First-principles data

We ran r2SCAN+rVV10 on the reaction H2(g) + CH3* → H* + CH4(g) (exchange with a surface group; the molecule's H atom bonds to the surface group's C atom, and the rest of the molecule stays on the surface) at a surface Ga atom on otherwise clean GaSb(110) surface (with an H-terminated Sb neighbour, 1.58 nm² supercell) and found that its d(H–C) at the TS (bond formed) is 1.46 Å, its transition-state interatomic distance of the H–H bond broken in the reaction is 1.00 Å, its transition-state interatomic distance of the Ga–C bond broken in the reaction is 2.19 Å and its lower bound on the imaginary frequency of the transition state is 1150 cm-1. When the reaction N-H* + SiMe4 → N-SiMe3* + CH4 (first ligand exchange) on β-Si3N4(0001) (NH2: 6.0/nm², NH: 6.0/nm²) (1.50 nm² surface cell) is calculated with r2SCAN+rVV10, the TS bond length of the new H-C bond is 1.66 Å, the TS bond length of the new Si-N bond is 1.88 Å, the saddle-point distance R(N···H) of the bond broken in the reaction is 1.13 Å, the saddle-point distance R(Si···C) of the bond broken in the reaction is 2.42 Å and the lower bound on the imaginary frequency of the transition state is 631 cm-1. We ran r2SCAN+rVV10 on the reaction NH3(g) + C2H5* → NH2* + C2H6(g) (exchange with a surface group; the molecule's H atom bonds to the surface group's C atom, and the rest of the molecule stays on the surface) at a surface Al atom on otherwise clean AlN(10-10) (a neighbouring N is H-terminated, 1.23 nm² supercell) and found that its TS bond length of the new H-C bond is 1.26 Å, its saddle-point distance R(N···H) of the bond broken in the reaction is 1.63 Å, its saddle-point distance R(Al···C) of the bond broken in the reaction is 2.33 Å and its lower bound on the imaginary frequency of the transition state is 811 cm-1. When the reaction AsH2C(CH3)3(g) + CH3* → AsHC(CH3)3* + CH4(g) (exchange with a surface group; the molecule's H atom bonds to the surface group's C atom, and the rest of the molecule stays on the surface) at a surface In atom on otherwise clean InSb(110) surface (with an H-terminated Sb neighbour, 1.80 nm² supercell) is calculated with r2SCAN+rVV10, the d(H–C) at the TS (bond formed) is 1.47 Å, the transition-state interatomic distance of the As–H bond broken in the reaction is 1.83 Å, the transition-state interatomic distance of the In–C bond broken in the reaction is 2.39 Å and the lower bound on the imaginary frequency of the transition state is 1226 cm-1. When the reaction H2(g) + CH3* → H* + CH4(g) (exchange with a surface group; the molecule's H atom bonds to the surface group's C atom, and the rest of the molecule stays on the surface) at a surface In atom on otherwise clean InN(10-10) surface (with an H-terminated N neighbour, 1.61 nm² supercell) is calculated with r2SCAN+rVV10, the d(H–C) at the TS (bond formed) is 1.45 Å, the transition-state interatomic distance of the H–H bond broken in the reaction is 1.01 Å, the transition-state interatomic distance of the In–C bond broken in the reaction is 2.35 Å and the lower bound on the imaginary frequency of the transition state is 1075 cm-1. We ran r2SCAN+rVV10 on the reaction O-H* + MnCp2 → O-Mn(C5H5)* + CpH (first ligand exchange) on hydroxylated (0001) surface of α-Al2O3 with a bridging OH density of 15.3 nm⁻² (surface cell area 1.37 nm²) (remark: the saddle covers only a later part of the step) and found that its d(H–C) at the TS (bond formed) is 1.28 Å, its d(Mn–O) at the TS (bond formed) is 2.08 Å, its transition-state interatomic distance of the O–H bond broken in the reaction is 1.42 Å, its length of the shortest of 5 scissile Mn–C bonds in the TS geometry is 4.20 Å, its TS bond length r(Mn–C), longest of 5 bonds broken in the reaction is 6.39 Å and its lower bound on the imaginary frequency of the transition state is 594 cm-1.